Computed values

DFT-r2SCAN predicts that a neutral Rh monovacancy (VRh) in Rh2PdS4 (space group #141) (cell size N_atoms = 28) has an average outward relaxation of the first-neighbor shell around the defect of 0.061 Å and a max. displacement of host atoms of 0.124 Å. DFT-r2SCAN predicts that a neutral Ti vacancy in TiNi9Si2 (space group P4/mmm) (48-atom cell) has an average outward relaxation of the first-neighbor shell around the defect of -0.039 Å and a max. displacement of host atoms of 0.078 Å. DFT-PBEsol gives a neutral Hg-on-Ti antisite (HgTi) in HgTi2Br4 (space group #12) (cell size N_atoms = 28) an average outward relaxation of the first-neighbor shell around the defect of 0.210 Å and a max. displacement of host atoms of 0.644 Å. DFT-r2SCAN predicts that a neutral Hf-on-Pt antisite (HfPt) (site 1 of 5) in Pt14HfMg (space group #123) (cell size N_atoms = 32) has an average outward relaxation of the first-neighbor shell around the defect of -0.008 Å and a max. displacement of host atoms of 0.015 Å. DFT-r2SCAN predicts that a neutral Mo monovacancy (VMo) in Al3Ru4Mo (space group #123) (cell size N_atoms = 32) has an average outward relaxation of the first-neighbor shell around the defect of 0.000 Å and a max. displacement of host atoms of 0.040 Å. DFT-r2SCAN predicts that a neutral Nb monovacancy (VNb) in NbZnF6 (space group #148) (cell size N_atoms = 32) has an average outward relaxation of the first-neighbor shell around the defect of 0.593 Å and a max. displacement of host atoms of 0.643 Å. DFT-r2SCAN gives a neutral S monovacancy (VS) in Zr5Sb3S (space group #162) (cell size N_atoms = 54) an average outward relaxation of the first-neighbor shell around the defect of -0.094 Å and a max. displacement of host atoms of 0.259 Å. DFT-r2SCAN gives a neutral Mg-on-Pd antisite (site 1 of 3) in Ba2MgPd4In3 (space group P-4m2) (30-atom cell) an average outward relaxation of the first-neighbor shell around the defect of 0.121 Å and a max. displacement of host atoms of 0.164 Å.